Simulation summary

[r²SCAN on HSE06 geometries] m-zirconium dioxide, substitutional tantalum impurity at the zirconium site adjacent to a substitutional aluminum impurity at the zirconium site, charge -1, spin 1/2, about C1 symmetry, nucleus: O with 1 Al at 2.08 Å, 2 Zr at 2.15 to 2.46 Å and 1 Ta at 2.23 Å, 2.23 Å from the atom with the most spin (remark: in a test radical the isotropic part was over 25% off the all-electron value): isotropic ¹⁷O hyperfine coupling a = -3.47 MHz, axial ¹⁷O hyperfine coupling b (A∥ = a + 2b) = -3.45 MHz
[HSE06] corundum (aluminum oxide), substitutional silicon impurity at the aluminum site adjacent to a substitutional carbon impurity at the aluminum site, charge -1, spin 1/2, about C1 symmetry, nucleus: O with 1 Si at 1.63 Å and 2 Al at 1.84 to 1.85 Å, 2.48 Å from the atom with the most spin: isotropic ¹⁷O hyperfine coupling a = -8.15 MHz, axial ¹⁷O hyperfine coupling b (A∥ = a + 2b) = -3.68 MHz, quadrupole coupling eQVzz/h of ¹⁷O = 4.65 MHz, field-gradient asymmetry η = 0.31, net spin on the atom (in its Voronoi cell) = 0.019 electrons, net s spin on the atom (in its PAW sphere) = 0.001 electrons
[PBEsol on HSE06 geometries] monoclinic hafnia in P2_1/c, substitutional yttrium impurity at the hafnium site adjacent to a substitutional niobium impurity at the hafnium site, charge -1, spin 1/2, about C1 symmetry, nucleus: O with 1 Nb at 2.02 Å and 2 Hf at 2.07 to 2.12 Å, 2.02 Å from the atom with the most spin: isotropic ¹⁷O hyperfine coupling a = 3.97 MHz, axial ¹⁷O hyperfine coupling b (A∥ = a + 2b) = -3.51 MHz, net spin on the atom (in its Voronoi cell) = 0.034 electrons
[HSE06] quartz (silica) in P3_221, substitutional tin impurity at the silicon site adjacent to a substitutional tin impurity at the silicon site, charge -1, spin 1/2, about C1 symmetry, nucleus: O with 1 Si at 1.60 Å and 1 Sn at 1.97 Å, 3.86 Å from the atom with the most spin (remark: a lower, rearranged state exists): isotropic ¹⁷O hyperfine coupling a = -75.3 MHz, axial ¹⁷O hyperfine coupling b (A∥ = a + 2b) = -14.6 MHz, quadrupole coupling eQVzz/h of ¹⁷O = -4.84 MHz, field-gradient asymmetry η = 0.70, net spin on the atom (in its Voronoi cell) = 0.095 electrons, net s spin on the atom (in its PAW sphere) = 0.009 electrons
[PBEsol on HSE06 geometries] HfSiO4 (hafnium silicate) in I4_1/amd, substitutional titanium impurity at the hafnium site adjacent to a substitutional lanthanum impurity at the hafnium site, charge +1, spin 1, about C1 symmetry, nucleus: O with 1 Si at 1.66 Å and 2 Hf at 2.20 to 2.29 Å, 8.21 Å from the atom with the most spin: isotropic ¹⁷O hyperfine coupling a = -16.8 MHz, axial ¹⁷O hyperfine coupling b (A∥ = a + 2b) = -25.2 MHz, net spin on the atom (in its Voronoi cell) = 0.316 electrons
[PBEsol on HSE06 geometries] periclase (magnesium oxide), substitutional lithium impurity at the magnesium site adjacent to a substitutional boron impurity at the magnesium site, charge -1, spin 1/2, about Cs symmetry, nucleus: O with 1 B at 1.58 Å and 5 Mg at 2.08 to 2.36 Å, 1.58 Å from the atom with the most spin: isotropic ¹⁷O hyperfine coupling a = -77.3 MHz, axial ¹⁷O hyperfine coupling b (A∥ = a + 2b) = -4.15 MHz, quadrupole coupling eQVzz/h of ¹⁷O = -4.41 MHz, net spin on the atom (in its Voronoi cell) = 0.038 electrons
[DD-PBE0 on HSE06 geometries] InGaZnO4 (IGZO) in P2/m, substitutional tungsten impurity at the indium site adjacent to a substitutional magnesium impurity at the zinc site, Ga and Zn ordered in rows, charge +2, spin 1/2, on the In site with 6 O at a mean 2.19 Å, about C1 symmetry, nucleus: O with 1 W at 2.01 Å, 1 Zn at 2.06 Å and 2 In at 2.22 to 2.24 Å, 2.01 Å from the atom with the most spin, the higher in isotropic coupling's size of 2 such (remark: sensitive to the k-mesh): isotropic ¹⁷O hyperfine coupling a = -4.03 MHz, axial ¹⁷O hyperfine coupling b (A∥ = a + 2b) = -5.26 MHz, quadrupole coupling eQVzz/h of ¹⁷O = -0.93 MHz, net spin on the atom (in its Voronoi cell) = 0.043 electrons
[r²SCAN on HSE06 geometries] HfZrO4 in Pc, Ga on Hf's site next to a vacancy of O, polar orthorhombic phase, Hf and Zr in alternate (001) planes, charge +2, spin 1/2, on the O site with 2 Hf and 1 Zr at a mean 2.11 Å, about C1 symmetry, nucleus: O with 2 Hf at 2.01 to 2.21 Å and 1 Zr at 2.15 Å, 2.7 Å from the atom with the most spin (remark: in a test radical the isotropic part was over 25% off the all-electron value): isotropic ¹⁷O hyperfine coupling a = -8.23 MHz, axial ¹⁷O hyperfine coupling b (A∥ = a + 2b) = -8.85 MHz
[PBEsol on HSE06 geometries] beta-gallium(III) oxide in C2/m, substitutional iridium impurity at the gallium site, charge +1, spin 1/2, on the Ga site with 6 O at a mean 2.00 Å, about Cs symmetry, nucleus: O with 3 Ga at 1.91 to 2.14 Å and 1 Ir at 1.99 Å, 1.99 Å from the atom with the most spin: isotropic ¹⁷O hyperfine coupling a = -0.95 MHz, axial ¹⁷O hyperfine coupling b (A∥ = a + 2b) = -5.32 MHz, quadrupole coupling eQVzz/h of ¹⁷O = 3.36 MHz, net spin on the atom (in its Voronoi cell) = 0.034 electrons
[PBEsol on HSE06 geometries] bixbyite In2O3 in Ia-3, Ga on In's site next to interstitial O, charge +1, spin 1/2, on the In site with 6 O at a mean 2.19 Å, about C1 symmetry, nucleus: O with 1 O at 1.32 Å and 2 In at 2.23 Å, 1.32 Å from the atom with the most spin: isotropic ¹⁷O hyperfine coupling a = -15.0 MHz, axial ¹⁷O hyperfine coupling b (A∥ = a + 2b) = -56.9 MHz, quadrupole coupling eQVzz/h of ¹⁷O = -13.6 MHz, net spin on the atom (in its Voronoi cell) = 0.331 electrons
[HSE06] ZrSiO4 (zirconium silicate) in I4_1/amd, substitutional nitrogen impurity at the oxygen site adjacent to a substitutional lanthanum impurity at the zirconium site, charge +1, spin 1/2, about C1 symmetry, nucleus: O with 1 N at 1.37 Å, 1 Si at 1.75 Å and 1 Zr at 2.28 Å, 1.37 Å from the atom with the most spin (remark: a lower, rearranged state exists): isotropic ¹⁷O hyperfine coupling a = -17.8 MHz, axial ¹⁷O hyperfine coupling b (A∥ = a + 2b) = -26.8 MHz, quadrupole coupling eQVzz/h of ¹⁷O = -12.1 MHz, field-gradient asymmetry η = 0.41, net spin on the atom (in its Voronoi cell) = 0.144 electrons, net s spin on the atom (in its PAW sphere) = 0.003 electrons
[DD-PBE0 on HSE06 geometries] rutile titanium dioxide, interstitial hydrogen adjacent to a substitutional aluminum impurity at the titanium site, charge -1, spin 1/2, about C1 symmetry, nucleus: O with 3 Ti at 1.88 to 2.04 Å, 2.04 Å from the atom with the most spin: isotropic ¹⁷O hyperfine coupling a = 4.95 MHz, axial ¹⁷O hyperfine coupling b (A∥ = a + 2b) = -2.30 MHz, quadrupole coupling eQVzz/h of ¹⁷O = 1.24 MHz, net spin on the atom (in its Voronoi cell) = 0.013 electrons
[PBEsol on HSE06 geometries] antiferrodistortive STO, substitutional ruthenium impurity at the titanium site, charge 0, spin 1, about C1 symmetry, nucleus: O with 1 Ru at 1.90 Å, 1 Ti at 2.07 Å and 3 Sr at 2.65 to 2.77 Å, 1.9 Å from the atom with the most spin (remark: some of the distortion may be the host's own): isotropic ¹⁷O hyperfine coupling a = -2.41 MHz, axial ¹⁷O hyperfine coupling b (A∥ = a + 2b) = 8.56 MHz, quadrupole coupling eQVzz/h of ¹⁷O = -2.89 MHz, net spin on the atom (in its Voronoi cell) = 0.227 electrons
[HSE06] wurtzite ZnO in P63mc, Li on Zn's site next to N on O's site, charge -1, spin 1/2, about C3v symmetry, nucleus: O with 4 Zn at 1.95 to 1.99 Å, 3.28 Å from the atom with the most spin, mean of 6 alike: isotropic ¹⁷O hyperfine coupling a = 2.09 MHz, axial ¹⁷O hyperfine coupling b (A∥ = a + 2b) = -0.14 MHz, quadrupole coupling eQVzz/h of ¹⁷O = 0.45 MHz, field-gradient asymmetry η = 0.78, net spin on the atom (in its Voronoi cell) = -0.002 electrons, net p spin on the atom (in its PAW sphere) = -0.001 electrons